At the optB86b-vdW level, Al$_{6}$NP$_{4}$As (P3m1) (P = 8 GPa) shows an onset energy of strong light absorption (abs. coeff. 10/μm) of 3.406 eV, a reflectance R at λ = 589 nm of 27.81 %, an index of refraction at 589 nm of 3.227, a k at 589 nm of 0.115, an index of refraction at 193 nm of 1.698 and a k at 193 nm of 2.805.
According to r2SCAN-L, Nb$_{3}$Ag (Pm$\bar{3}$n) has an electronic DOS in a window of about ±0.2 eV centered on the Fermi energy of 1.481 states/eV per atom.
According to revTPSS, CO2 (P42/mnm) (at 1 GPa) has a calculated band gap E$_{g}$ of 6.99 eV.
At the optB88-vdW level, CsNa$_{2}$AsO$_{4}$ (I$\bar{4}$2m) shows a calculated band gap E$_{g}$ of 3.20 eV.
According to PBEsol, PtNi3Ge2 (P4mm) has a reflectance R at λ = 589 nm of 53.41 %, an index of refraction at 589 nm of 3.238, a k at 589 nm of 3.137, an index of refraction at 193 nm of 1.687 and a k at 193 nm of 2.005.
At the r²SCAN level, Ag$_{2}$CdSiSTe$_{3}$ (P1) (P1 atomic arrangement with 50% mixed pairs) shows a mean atomic volume of 29.0 Å3/atom.
At the r²SCAN level, FeCoMn (Pnma) shows an electronic DOS in a window of about ±0.4 eV centered on the Fermi energy of 1.164 states/eV per atom.
At the HSE06 level, Hf$_{4}$Ru$_{5}$In (P4/mmm) shows a ΔH$_{f}$ of -0.88 eV/atom.
At the HSE06+D3 level, Si$_{2}$H$_{8}$N$_{2}$ (P2$_{1}$/c) (P = 2 GPa) shows a calculated lowest direct bandgap of 4.041 eV.
At the rSCAN level, CrB-type YSi (Cmcm) (shear strain of +2.25% between the [001] and [010] directions) shows a calculated band gap E$_{g}$ of 0.00 eV. Experiment gives unstrained YSi (Cmcm) a band gap of 0 eV (metallic, no gap).
At the PBEsol level, LiFeS$_{2}$ (I4$_{1}$/amd) shows a net spin moment of 0.63 μ_B/atom.
According to rSCAN, Rh$_{2}$AuGe (Fm$\bar{3}$m) (at the lattice parameters of Rh$_{2}$CuGe) has an electronic DOS in a window of about ±0.2 eV centered on the Fermi energy of 0.435 states/eV per atom and a Fermi velocity averaged over the Fermi surface of 4.599 10⁵ m/s.
At the r²SCAN level, anatase-type ZrO2 (I41/amd) shows a relative energy vs. the P3121 polymorph of -354.6 meV/atom.
According to rev-vdW-DF2, FeRhPtAu5 (Pmm2) has an electronic DOS in a window of about ±0.2 eV centered on the Fermi energy of 0.665 states/eV per atom, a spin polarization near the Fermi level of -40.57 % and a maximum local spin moment of 3.140 Bohr magnetons.
According to HSE06, Mg2SbAs3 (Cmc21) (at 2 GPa) has an a-axis length of 12.73 Å, a cell length b of 7.280 Å, a c lattice constant of 6.866 Å, a crystal density of 4.125 g/cm^3, a mean NN distance of 2.550 Å and a minimum first-shell distance around Sb of 2.520 Å.
At the PBEsol level, LaNiO$_{2}$ (R$\bar{3}$m) (at the lattice parameters of GdNiO$_{2}$) shows a Fermi velocity averaged over the Fermi surface of 0.981 10⁵ m/s and a maximum local spin moment of 0.824 Bohr magnetons.
At the PBEsol level, AgNiI$_{4}$ (C2) (shear strain of +3% between the [010] and [100] directions) shows a mean NN distance of 2.510 Å, a minimum first-shell distance around Ni of 2.459 Å and a longest Ni–neighbour distance in the first coordination sphere of 2.474 Å.
According to PBEsol, Sn$_{3}$Bi$_{2}$Se$_{3}$Te$_{3}$ (C2/m) (biaxial ε$_{∥}$ = +3%, (010) plane) has an electronic DOS in a window of about ±0.4 eV centered on the Fermi energy of 0.320 states/eV per atom, an E$_{strained}$ − E$_{unstrained}$ of 17.20 meV/atom and a mean in-plane stress (negative in compression) of 2.876 GPa.
At the MACE-MPA-0 (machine-learned potential) level, SnGe$_{5}$ (P2$_{1}$/m) (biaxial ε$_{∥}$ = +1.5%, (001) plane) shows a mean atomic volume of 25.7 Å3/atom.
At the rev-vdW-DF2 level, TaPt2Se3Te3 (P3m1) shows an electronic DOS in a window of about ±0.2 eV centered on the Fermi energy of 0.467 states/eV per atom.
At the PBEsol level, CuFe2CoNi (P4mm) shows a net spin moment of 1.38 μ_B/atom.
At the PET-MAD-S 1.6 (machine-learned potential) level, AuAgCl$_{6}$ (P312) (biaxial ε$_{∥}$ = +2.25%, (0001) plane) shows an E$_{strained}$ − E$_{unstrained}$ of 3.546 meV/atom and a mean in-plane stress (negative in compression) of 1.026 GPa.
According to GLLB-SC, zircon-type HfSiO$_{4}$ (+1% strain along [001], no Poisson relaxation) has an orientationally averaged effective hole mass (harmonic average) of 3.012 m_0.
At the LAK level, W$_{4}$IrPtNi$_{2}$Al$_{8}$ (Fmm2) shows an electronic DOS in a window of about ±0.4 eV centered on the Fermi energy of 0.446 states/eV per atom.